With HISS, we obtain for a sheet of Re2SSe3 (space group P-1) (2 layers) a computed band gap of 2.03 eV.